We ran r2SCAN meta-GGA on the Sc-Au-Zn compound Sc2Au7Zn12 (P-3, no. 147) and found that its states at Fermi level with spin-orbit coupling is 0.34 per eV per atom.